DFT results

Compound & Space group & Theory & Result & measured \\
\hline
α-magnesium hydride & P4_2/mnm & r2SCAN, quasi-harmonic to first order & mean linear thermal expansion at 300 K by r2SCAN 8.0 10⁻⁶/K; mean linear thermal expansion from 300 to 1000 K by r2SCAN 14.3 10⁻⁶/K; mean Grüneisen parameter at 300 K by r2SCAN 0.60 & - \\
Cu2GaS2Br & I-4m2 & r2SCAN+rVV10, quasi-harmonic to first order & mean linear thermal expansion at 300 K by r2SCAN 10.0 10⁻⁶/K; mean linear thermal expansion from 300 to 1000 K by r2SCAN 10.8 10⁻⁶/K; mean Grüneisen parameter at 300 K by r2SCAN 1.12 & - \\
half-Heusler SnPtZr & - & r2SCAN, quasi-harmonic to first order & mean linear thermal expansion at 300 K by r2SCAN 7.0 10⁻⁶/K; mean linear thermal expansion from 300 to 1000 K by r2SCAN 7.3 10⁻⁶/K; mean Grüneisen parameter at 300 K by r2SCAN 1.67; thermal pressure coefficient at 300 K by r2SCAN 3.05 MPa/K & - \\
Ga4Na & I4/mmm & r2SCAN, quasi-harmonic to first order & mean linear thermal expansion at 300 K by r2SCAN 21.1 10⁻⁶/K; mean Grüneisen parameter at 300 K by r2SCAN 1.54; thermal pressure coefficient at 300 K by r2SCAN 3.13 MPa/K & - \\
ditellurium chloride & Pnma & r2SCAN+rVV10, quasi-harmonic to first order & mean linear thermal expansion at 300 K by r2SCAN 22.4 10⁻⁶/K; mean Grüneisen parameter at 300 K by r2SCAN 1.06; thermal pressure coefficient at 300 K by r2SCAN 1.37 MPa/K & - \\
TiZrB4 & P6/mmm & r2SCAN, quasi-harmonic to first order & mean linear thermal expansion at 300 K by r2SCAN 5.1 10⁻⁶/K; mean linear thermal expansion from 300 to 1000 K by r2SCAN 7.0 10⁻⁶/K; mean Grüneisen parameter at 300 K by r2SCAN 1.35; thermal pressure coefficient at 300 K by r2SCAN 3.67 MPa/K & - \\
Sn6Ir7Dy4 & Im-3m & r2SCAN, quasi-harmonic to first order & mean linear thermal expansion at 300 K by r2SCAN 8.9 10⁻⁶/K; mean linear thermal expansion from 300 to 1000 K by r2SCAN 9.1 10⁻⁶/K; mean Grüneisen parameter at 300 K by r2SCAN 1.95; thermal pressure coefficient at 300 K by r2SCAN 4.03 MPa/K & - \\
o-hafnia & Pca2_1 & r2SCAN, quasi-harmonic to first order & mean linear thermal expansion at 300 K by r2SCAN 6.7 10⁻⁶/K; mean linear thermal expansion from 300 to 1000 K by r2SCAN 7.8 10⁻⁶/K; mean Grüneisen parameter at 300 K by r2SCAN 1.53 & HfO2 (monoclinic, P21/c): linear thermal expansion coefficient = 6.5 10⁻⁶/K (273 to 673 K) \\